Crystal	Symmetry	System	Method	Remark	Result	observed
Nb2CN	P3m1	ε_[1-100] = -3%, uniaxial	r²SCAN	doubtful	Fermi velocity averaged over the Fermi surface 3.542 10⁵ m/s	-
Au3Cd	Pm-3m	P = 12 GPa	vdW-DF-C09	doubtful	Fermi velocity averaged over the Fermi surface 11.58 10⁵ m/s	-
L12 AuAg3	Pm-3m	-	GGA-PBE	-	Fermi velocity averaged over the Fermi surface 10.48 10⁵ m/s; direction-averaged Drude plasma frequency 8.231 eV; orientation-averaged ρλ product 9.771 10⁻¹⁶ Ω m²	-
GaAlNSb	R3m	-	vdW-DF-cx	doubtful	Fermi velocity averaged over the Fermi surface 9.162 10⁵ m/s	-
YbSi	Cmcm	+3% biaxial strain in the (100) plane	r²SCAN	doubtful	Fermi velocity averaged over the Fermi surface 4.506 10⁵ m/s	-
PdCd3	Pm-3m	with the lattice vectors of PdAu3	GGA-PBE	-	Fermi velocity averaged over the Fermi surface 11.98 10⁵ m/s; Voigt–Reuss–Hill shear modulus 39.36 GPa; Young's modulus (Voigt–Reuss–Hill average) 108.5 GPa; elastic modulus C11 172.2 GPa; elastic modulus C12 135.9 GPa; elastic modulus C44 65.63 GPa	-
ZrN	P63/mmc	ε_[0001] = +1%, uniaxial	GGA-PBEsol	doubtful	Fermi velocity averaged over the Fermi surface 4.753 10⁵ m/s	-
ordered Hf0.5Zr0.5N	P-6m2	-	GGA-PBE	doubtful	Fermi velocity averaged over the Fermi surface 4.636 10⁵ m/s	-
TaC	P63/mmc	-	r²SCAN	doubtful	Fermi velocity averaged over the Fermi surface 6.251 10⁵ m/s	-
Eu2STe	R-3m	-	SCAN	-	Fermi velocity averaged over the Fermi surface 1.640 10⁵ m/s; highest spin magnetic moment among all atomic sites 6.632 Bohr magnetons	-
LiErSe2	R-3m	-	GGA-PBE	-	Fermi velocity averaged over the Fermi surface 0.346 10⁵ m/s; highest spin magnetic moment among all atomic sites 2.653 Bohr magnetons	-
AgNiPCl	R3m	-	WC	-	Fermi velocity averaged over the Fermi surface 2.343 10⁵ m/s	-
simple cubic Ge	-	-	MS2	doubtful	Fermi velocity averaged over the Fermi surface 14.55 10⁵ m/s	-
ordered Al0.75In0.25	Pm-3m	+1.5% (111) biaxial strain	GGA-PBE	doubtful	Fermi velocity averaged over the Fermi surface 11.73 10⁵ m/s; energy relative to the unstrained structure 1.652 meV per atom	-
fcc La	-	-	r²SCAN+rVV10	-	Fermi velocity averaged over the Fermi surface 4.443 10⁵ m/s; Voigt–Reuss–Hill shear modulus 11.63 GPa; Young's modulus (Voigt–Reuss–Hill average) 30.60 GPa; total energy relative to the hexagonal close-packed (A3) phase -16.18 meV per atom; ν_VRH 0.315; vL (polycrystal) 2.587 km/s	Poisson's ratio 0.28 (fcc, polycrystal, derived from measured elastic moduli); La (α, P63/mmc): longitudinal speed of sound 2770 m/s; La (α, dhcp, P63/mmc): Young's modulus 36.6 GPa; La (α, hexagonal, P63/mmc): shear modulus 15 GPa
NiBN2	P-6m2	-	DFT-LDA	doubtful	Fermi velocity averaged over the Fermi surface 3.605 10⁵ m/s	-